| formula | space group | system | theory | remark | result |
|---|---|---|---|---|---|
| Li3IrO4 | Cmmm, #65 | - | DFT (PBEsol) | not the ground state | calculated E_gap 0.00 eV |
| Si4GeSn3 | R3m, #160 | ε_biax = -2% in the (0001) plane | DFT (PBEsol) | - | volume per atom 24.6 Å3/atom |
| HfAuZn2 | F-43m, #216 | - | optB86b-vdW | - | formation energy per atom -0.30 eV/atom |
| Cs3RbAu2P2 | Pm, #6 | - | r2SCAN meta-GGA | - | effective mass of electrons 0.42 m_0 |
| BaMgAg2 | R-3m | - | r2SCAN meta-GGA | - | average DOS within approximately ±0.2 eV of the Fermi level 0.518 states/eV per atom; average electron speed at the Fermi level 6.298 10⁵ m/s; isotropically averaged Drude plasma energy 4.945 eV; free-carrier plasma energy in the ab plane 5.562 eV; unscreened plasma frequency along c 3.391 eV; ρ × λ (directional average) 15.56 10⁻¹⁶ Ω m² |
| Cd3ZnSTe3 | P3m1, #156 | - | DFT (PBEsol) | doubtful: the gap is so narrow that the bands may be inverted | effective mass of electrons 0.06 m_0 |
| KInS2 | R3m, #160 | - | DFT (PBEsol) | without LO-TO splitting | highest-frequency Γ mode without LO–TO splitting 282 cm-1 |
| NaLaIn2Cl6 | R3, #146 | - | rev-vdW-DF2 | - | volume per atom 30.7 Å3/atom |
| scheelite-type ScVO4 | - | ε_biax = -1.5% in the (001) plane | r2SCAN meta-GGA | - | strain perpendicular to the (001) plane 1.487 % |
| Ba2AlGa3O8 | P1, #1 | - | HSE06 hybrid DFT | doubtful: the cell and its end members may not have kept one structure | energy relative to the composition-weighted average of BaAl2O4 and BaGa2O4 in their C2 forms 3.781 meV per atom |
| LaAuSe2 | C2/m, #12 | - | r2SCAN+D3(BJ) | - | calculated E_gap 1.26 eV |
| HfCdGa2 | P4/mmm, #123 | - | r2SCAN meta-GGA | - | formation energy per atom -0.28 eV/atom |